Computed values

Calculations on a H interstitial defect (Hᵢ) in cubic AsB (q = -1, n_def = 1 × 10²⁰ cm⁻³, no scattering by free carriers) with r2SCAN + T-matrix and Boltzmann transport (remark: this method missed its lab check on dopants that give free carriers) yield a lattice thermal conductivity at 300 K (free paths limited by boundaries to 20 nm) of 20.3 W/(m K), a lattice thermal conductivity at 300 K (free paths limited by boundaries to 100 nm) of 58.5 W/(m K) and a lattice thermal conductivity at 300 K (free paths limited by boundaries to 1000 nm) of 121 W/(m K).

With r2SCAN meta-GGA, we obtain for an In atom (bonded to 6 O; 3.69 Å from the defect) at an O vacancy (charge 0; the missing O was bonded to 1 In, 1 Ga and 2 Zn; nearest metals In at 1.5 Å, Zn at 2.2 Å, Zn at 2.3 Å, Ga at 2.7 Å and Zn at 3.5 Å) in amorphous In-Ga-Zn-O (In:Ga:Zn = 1:1:2) (remark: not checked against measurements; a learned potential made the glass; with the core hole its sign may differ) an initial-state In 1s binding-energy shift (relative to its element's mean in the defect-free film) of -0.17 eV and an initial-state In 1s binding-energy shift (relative to the same atom without the defect) of 0.07 eV.